{"formula": "gaseous SbCl3(CO)", "xc": "PBE0-D3(BJ)", "d_Sb-Cl (central atom-ligand bond) [Å]": 2.340, "d_Sb-C (central atom-ligand bond) [Å]": 3.302, "intrinsic atomic orbital charge on the central Sb [e]": 1.08, "q_Bader(Sb), central atom [e]": 1.62}
{"formula": "gaseous SbCl3(PMe3)", "xc": "PBE0-D3(BJ)", "d_Sb-Cl (central atom-ligand bond) [Å]": 2.504, "d_Sb-P (central atom-ligand bond) [Å]": 2.562, "intrinsic atomic orbital charge on the central Sb [e]": 0.95, "q_Bader(Sb), central atom [e]": 1.48}
{"formula": "gaseous SbCl2(NCO)", "xc": "PBE0-D3(BJ)", "d_Sb-Cl (central atom-ligand bond) [Å]": 2.341, "d_Sb-N (central atom-ligand bond) [Å]": 2.011, "intrinsic atomic orbital charge on the central Sb [e]": 1.18, "q_Bader(Sb), central atom [e]": 1.70}
{"formula": "gaseous SbCl3(OH2)", "case": "name: aquatrichloroantimony", "xc": "ωB97X-D3(BJ)", "central atom–ligand distance d(Sb–Cl) [Å]": 2.343, "interatomic distance d(Sb-O) [Å]": 2.744, "min ∠Cl-Sb-Cl [deg]": 94, "maximum bond angle θ(Cl-Sb-Cl) [deg]": 97, "minimum bond angle θ(Cl–Sb–O) [deg]": 77, "largest Cl–Sb–O bond angle [deg]": 167}